- tetragonal Y5In (space group P4/mmm): PBEsol cell volume per atom 29.3 Å^3/atom
- InGa2Zn (space group P4/mmm), on the lattice of InGa2Sn: r²SCAN (remark: doubtful) ⟨v_F⟩ 10.91 10⁵ m/s
- Mg3SOSe (space group Cc): SCAN+rVV10 cell volume per atom 19.0 Å^3/atom
- cubic TaPtCu4 (space group F-43m): PET-OMat-S (machine-learned potential) arithmetic mean of the Voigt and Reuss shear moduli 79.93 GPa, VRH Young's modulus 209.2 GPa, single-crystal elastic constant C11 285.7 GPa, single-crystal elastic constant C12 130.2 GPa, single-crystal elastic constant C44 81.38 GPa, VRH Poisson's ratio 0.308
- AgCuAl2 (space group P63mc), on the lattice of IrCuAl2: LAK computed bandgap 0.00 eV
- orthorhombic Rb2NaAgTiSe4 (space group C222): r²SCAN hole effective mass m_h* harmonically averaged over directions 0.950 m0, highest zone-center phonon frequency of the computed cell 332.3 cm⁻¹
- CoPt4Ni (space group P4/mmm): r²SCAN lowest ω_opt(Γ) (< 0 if imaginary) 60.91 cm⁻¹
- orthorhombic potassium niobium oxide (space group Amm2), +1.6% biaxial strain in the (010) plane, other dimensions held: optB88-vdW E(ε) − E(0) 6.955 meV/atom, half-trace of the in-plane stress tensor (compression negative) 5.006 GPa
- AuIn (space group C2/m): PBEsol calculated density 11.91 g/cm³, average nearest-neighbor distance 2.817 Å, a 6.183 Å, b 3.777 Å, cell length c 4.205 Å, conventional unit cell angle β 117.7 °
- hexagonal aluminum antimonide (space group P63/mmc), -1% biaxial strain in the (0001) plane: PBEsol density of states within about 0.2 eV of the Fermi energy 0.383 states/eV per atom, ⟨v_F⟩ 7.662 10⁵ m/s, half-trace of the in-plane stress tensor (compression negative) -0.448 GPa
- trigonal TiPt2S2Se4 (space group P3m1): rVV10 cell volume per atom 21.6 Å^3/atom
- cubic PbTiF6 (space group Fm-3m), -1.5% uniaxial strain along [001]: PBEsol lowest ω_opt(Γ) (< 0 if imaginary) -44.59 cm⁻¹, average ε_∞ 2.536, mean long-wavelength refractive index 1.592, birefringence (n_e − n_o) 0.001
- Li2CuGaF6 (space group C2/m): r²SCAN average distance from the Li site to its 4 nearest neighbors 2.015 Å
- orthorhombic TaNi5 (space group Cmmm), on the lattice of VNi5: r²SCAN density of states within about 0.2 eV of the Fermi energy 0.729 states/eV per atom
- triclinic CdGaAlSeS2Te (space group P1), on the lattice of MgGaAlSeS2Te: AM05 computed E_g^dir 1.628 eV
- cubic ordered Ta0.5Nb0.5 (space group Fd-3m): PET-OMAD-S (machine-learned potential) compression modulus 161 GPa
- rhombohedral Sb2ScAlO6 (space group R3m): PBEsol effective mass of electrons 0.50 m0
- rhombohedral CsYTe2 (space group R3m): PBEsol compression modulus 29 GPa
- monoclinic Mg2ZnCd3Se3Te3 (space group Cm): PET-MAD-S 1.6 (machine-learned potential) (remark: without LO-TO splitting) maximum zone-center phonon frequency (no LO-TO splitting) 256 cm⁻¹
- rhombohedral GeSi6C (space group R3m), at 15 GPa: PBEsol (remark: without LO-TO splitting) maximum zone-center phonon frequency (no LO-TO splitting) 801 cm⁻¹
- MgZn2Se3 (space group I-4m2), -2% biaxial strain in the (001) plane: HSE06 computed bandgap 2.77 eV
- rhombohedral NaInSeTe (space group R3m): PBEsol effective mass of electrons 0.11 m0
- CsTl2TaO4 (space group Cm): SevenNet-l3i5 (machine-learned potential) (remark: without LO-TO splitting) maximum zone-center phonon frequency (no LO-TO splitting) 811 cm⁻¹
- tetragonal LaCu2BiO2Se2 (space group P4mm), +1.5% biaxial strain in the (100) plane, other dimensions held: r²SCAN E(ε) − E(0) 4.473 meV/atom, half-trace of the in-plane stress tensor (compression negative) 2.591 GPa
- cubic ScRhPdCd (space group F-43m): HSE06 cell volume per atom 16.7 Å^3/atom
- hexagonal NaCaP (space group P-62m): PET-MAD-S 1.6+D3(BJ) (machine-learned potential) (remark: without LO-TO splitting) maximum zone-center phonon frequency (no LO-TO splitting) 314 cm⁻¹
- rhombohedral Ag3LuBr6 (space group R3): PBEsol+D3 computed bandgap 2.14 eV
- Zr3Au2Ga (space group P4/mmm): r²SCAN density of states within about 0.2 eV of the Fermi energy 0.799 states/eV per atom, Drude plasma energy ħω_p averaged over directions 5.276 eV, ħω_p,ab 6.060 eV, c-axis Drude plasma frequency 3.170 eV, ρ_0λ averaged over transport directions 10.05 10⁻¹⁶ Ω m², resistivity–mean free path product in the basal plane 7.429 10⁻¹⁶ Ω m²
- rhombohedral KLaIn2I6 (space group R3): PBEsol (remark: without LO-TO splitting) maximum zone-center phonon frequency (no LO-TO splitting) 130 cm⁻¹
- rhombohedral ordered Mg0.25Cd0.75S0.25Se0.75 (space group R3m): PET-OMat-S (machine-learned potential) lowest ω_opt(Γ) (< 0 if imaginary) 29.97 cm⁻¹
- rhombohedral ordered Cd0.2Zn0.8Se (space group R3m): r²SCAN (remark: without LO-TO splitting) maximum zone-center phonon frequency (no LO-TO splitting) 240 cm⁻¹
- monoclinic ordered Ga0.5Al0.5BN2 (space group Pm), -1.5% biaxial strain in the (010) plane: r2SCAN-L cell volume per atom 8.1 Å^3/atom